beta-silicon carbide, Co_C center, charge state +1, Co relaxed off-center, resembling an interstitial–vacancy pair | r²SCAN | Co displacement from the ideal lattice site 1.25 Å